Simulation summary

Mn2Hf2CSi2 [I4/mmm] was studied in HSE06 (remark: doubtful), where its B0 equals 114 GPa.
Within MACE-MPA-0+D3(BJ) (machine-learned potential), rhombohedral Al2BaGeO6 [R-3] is found to have a B0 of 120 GPa.
Within r2SCAN, hexagonal AlTiZn [P63/mmc] is found to have a B0 of 119 GPa.
orthorhombic Ag2Pd2Sn3 [Amm2] was studied in PET-OMat-S (machine-learned potential), where its B0 equals 66 GPa.
CrI2 [Cmc21] was studied in HSE06+D3, where its B0 equals 12 GPa.
Within SevenNet-l3i5 (machine-learned potential), tetragonal Ge4TiYZr4 [P4/m] is found to have a B0 of 120 GPa.
orthorhombic Cd5MgSTe5 [Pmm2] was studied in PET-OMat-S (machine-learned potential), where its B0 equals 37 GPa.
Within HSE06, cubic Ta3Zr [Fm-3m] is found to have a B0 of 164 GPa.
orthorhombic Sb2Sc3Se [Immm] was studied in PBEsol, where its B0 equals 77 GPa.
Within MACE-MPA-0 (machine-learned potential), Cd3Mg2SSe4 [R3m] is found to have a B0 of 44 GPa.
rhombohedral C3PSc4 [R-3m] was studied in PBEsol, where its B0 equals 137 GPa.
Within PBEsol, tetragonal CuNi6Ru [P4/mmm] is found to have a B0 of 236 GPa.
Ca2PdH4 [I4/mmm] was studied in LDA, where its B0 equals 61 GPa.
Within PET-OMAD-S+D3(BJ) (machine-learned potential), triclinic C54H58Sn2 [P-1] is found to have a B0 of 8 GPa.
Within PBEsol, orthorhombic Ge2Si2TaTi [F222] is found to have a B0 of 160 GPa.
trigonal Bi2MgZn2 [P-3m1] was studied in PBEsol, where its B0 equals 45 GPa.